Simulation summary

With r²SCAN-D4/SMD//B3LYP-D4, we obtain for the aqueous cleavage of the Ge-O bond of GeF3-OSiH3 (a cluster model of SiGe's oxide) by HF with H3O⁺ (3 further explicit waters, etchant at 1 mol/L, its parts already together, associative path) (remark: this method missed its lab check) a reactant-complex free energy at 25 °C, referenced to the free reactants of 40.0 kJ mol⁻¹, a Gibbs free energy of the first intermediate (adduct) relative to the separated reactants at 25 °C of -6.8 kJ mol⁻¹, a ΔG‡ of TS2 (Ge–O bond making with H transfer, 25 °C) measured from the separated reactants of 1.8 kJ mol⁻¹, a ΔG(IM2) relative to isolated reactants (adduct, T = 25 °C) of -23.7 kJ mol⁻¹, a free energy of adduct intermediate IM3 with respect to the isolated reactants at 25 °C of -25.1 kJ mol⁻¹ and a G(product complex) − G(separated reactants) at 25 °C of -19.1 kJ mol⁻¹. Calculations on the aqueous process that converts H2O + Ga(OH)2(OGaF(OH)(H2O))(H2O) to GaF(OH)2(H2O) + Ga(OH)3(H2O) (1 molar in pure water, molecules treated as undissociated, explicit solvent omitted) with r²SCAN-D4/SMD//B3LYP-D4 (remark: checked against only a few measurements) yield a Gibbs free energy of reaction at 25 °C of 39.3 kJ mol⁻¹. Calculations on the reaction Si-F + HF → Si-F + HF of one molecule with one Si-F bond in F-doped silicon oxide (SiOF) with 7 at.% F (amorphous Si36F8O68 model) (single 1.58 Å bond chosen as typical, d(Si–F) = 1.58 Å and d(Si–O) = 1.60, 1.60, 1.61 Å at the attacked Si, leaving F coordinated to 1 Si) with PBE0-D3(BJ) on r²SCAN+rVV10 geometries (remark: barely checked against measurements; the glass is a bond-switching model; probably about 0.2 eV too low, to judge by coupled cluster on molecules) yield a transition-state energy relative to the gas-phase molecule and pristine glass of 1.32 eV and an activation energy E_a from the lowest-energy pre-reaction state at the bond of 1.58 eV. With HSE06, we obtain for iron-doped wurtzite GaN (8.33% of cation sites) (fully relaxed, single Ga44Fe4N48 SQS) (remark: not checked against measurements) a static dielectric constant perpendicular to c at fixed strain of 9.61 and a static dielectric constant along c at fixed strain of 10.69. With ωB97M-V//ωB97X-D3(BJ), we obtain for the formation of the Cu(N2)⁺/Cl⁻ ion pair in electron collisions with free CuCl(N2) molecules (remark: not checked against measurements) a thermochemical reaction threshold ΔE(0 K) of 7.85 eV. With transition-state theory on HSE06-D3(BJ)//r²SCAN+rVV10, we obtain for the reaction O-H* + RuO4 → O-RuO3(OH)* at a full inhibitor layer of acetic acid (bound by AcOH + OH* → C2H3O2* + H2O; 3.4 per nm²), less one molecule per cell, on amorphous SiO2 with 4.1 OH per nm² (1.45 nm² cell, gas at 10 Pa) (remark: not checked against measurements; its electronic state is in doubt; one patch of a glass that a learned potential made; the product can fall back, so it assumes a further step that takes 1 s; the slab has a lower form; with estimated vibrations) a log10 of the net rate per site in s⁻¹ at 150 °C, for this reaction in the absence of competing ones of -20.9, a log10 of the net rate per site in s⁻¹ at 250 °C, for this reaction in the absence of competing ones of -19.2 and a log10 of the net rate per site in s⁻¹ at 350 °C, for this reaction in the absence of competing ones of -18.1. Calculations on the B–Cr complex (B_{Si}–Cr_{i}) in elemental silicon (Si) (charge +1, spin 2, about Cs symmetry, nucleus: Si with 4 Si at 2.35 to 2.45 Å and 1 Cr at 2.50 Å, 2.5 Å from the atom with the most spin) with r²SCAN on HSE06 geometries (remark: the isotropic part lacks core polarization) yield a ²⁹Si isotropic hf coupling (A_xx + A_yy + A_zz)/3 of 4.73 MHz and a ²⁹Si anisotropic hyperfine parameter b (with A∥ = a + 2b) of 1.52 MHz. Calculations on the reaction Mo((CH3)3CN)2Cl2(g) + CH3CH(CH3)OH(g) → Mo(s) + 2 CH3C(CH2)CH3(g) + CH3C(CH3)O(g) + H2(g) + N2(g) + 2 HCl(g) with optB88-vdW//rev-vdW-DF2 (remark: this method missed its lab check, putting depositions too far uphill) yield an electronic energy change of the reaction, ΔE of 3.80 eV, a ΔG at 200 °C with each gas at 1 bar of -0.41 eV, a ΔG at 300 °C with each gas at 1 bar of -1.15 eV and a ΔG at 400 °C with each gas at 1 bar of -1.89 eV. With LDA + Kubo-Greenwood on PBEsol geometries, we obtain for randomly distributed Lu_Al substitutional defects in Al2Lu in Fd-3m (mean over directions with stationary atoms, defect-to-lattice-site ratio 5.9:100, or 9% of the aluminum positions) (remark: not checked against measurements) a residual (zero-temperature) resistivity of 127 uOhm cm and a residual electrical resistivity normalized by defect concentration of 22 μΩ cm per % of sites. Calculations on an M-phase (P21/c) HfO2 (001) film with 8 layers of metal ions and vacuum on both sides (relaxed in-plane lattice parameters, as-cut surface areas, clean surfaces) with r²SCAN+rVV10 (remark: not checked against measurements) yield a lower principal in-plane strain from the bulk's lattice (positive if tensile) of -3.02 %, a higher principal in-plane strain from the bulk's lattice (positive if tensile) of 1.30 % and an energy gained by relaxing the in-plane lattice of 30.7 meV per cation. Calculations on W on Zr's site in a stack of orthorhombic Hf0.5Zr0.5O2 between W(001) electrodes with 6.0 more O per nm² (2.6 Å from the electrode's outer plane at interface 1, at a site bonded to 7 O, 7.5×10¹³ per cm²) with LAK (remark: one site in one model; far spins add noise; not checked against measurements) yield a formation energy at the electrode's Fermi level (against bcc W and hcp Zr) of 5.28 eV. With RPBE//rev-vdW-DF2, we obtain for the reaction RuF* → Ru* + F* on Ru(0001) precovered with 7.9 SiF per nm² (surface cell area 1.02 nm²) (remark: the layer rearranges into a lower form than its reference; the layer has a lower arrangement that the search missed; the barrier may be too high, as the path starts above the reactants' lowest state; counts from the reactant's rearranged layer; the top may be too high, as its layer is in a higher form than the reactant's; the search may have missed a lower arrangement of the layer; a lower path, on which other bonds change too, may exist) an E_a from the adsorbed reactant of 1.92 eV.